DFT results

Q: What does r2SCAN give for Ag4SbAs (space group P4mm) (+3% uniaxial strain along [100], other dimensions held)?
A: The N(E) within ~0.2 eV of EF is 0.418 states/eV per atom.

Q: What does PBE give for tetragonal TiZrSi2O8 (space group I-4) (at the lattice parameters of HfZrSi2O8)?
A: The nearest-neighbor distance averaged over all atoms is 1.752 angstrom and the average Ti-site bond length (8 nearest neighbors) is 2.174 angstrom.

Task: estimate the PBEsol result for AgY3S3TeSe (space group P-6).
Answer: harmonic average of the effective mass of holes over crystal directions 0.779 m_e

Task: estimate the PBEsol result for A15 Nb3Al (space group Pm-3n).
Answer: ρ_calc 7.474 g cm⁻³, nearest-neighbor distance averaged over all atoms 2.646 angstrom, lattice parameter along the a axis 5.140 angstrom and average Al-site bond length (12 nearest neighbors) 2.874 angstrom
Measurements on it find a density of 7.3 g/cm³ (A15) and a = 5.187 Å (Cr3Si type, as cast).